Computed values

GGA-PBEsol predicts that ReSeTe (P-6m2) (remark: doubtful: it includes the strain energy of another functional's geometry) has an enthalpy of formation of 0.09 eV per atom.
PBE+U gives K5Cr8O16 (P-1) an enthalpy of formation of -2.17 eV per atom.